{"formula": "CaLa3Co3C3", "sg": "Imm2", "xc": "r²SCAN", "volume [Å³ per atom]": 20}
{"formula": "V6BeSn", "sg": "Pm-3", "xc": "GGA-PBE", "largest atomic moment [μB]": 0.25, "magnetisation [T]": 0.23, "size of the spin polarisation at Fermi level [%]": 14, "lead of parallel spins over the best other order [meV per magnetic atom]": 5}